Simulation summary

DFT (PBEsol) run on Ga2AlP2Sb (Cm) (remark: doubtful) finished: mean electronic relative permittivity = 12.02, long-wavelength refractive index (mean over directions) = 3.466
DFT (PBEsol) run on RhAl3S6 (R-3) (remark: doubtful) finished: mean electronic relative permittivity = 11.39, long-wavelength refractive index (mean over directions) = 3.375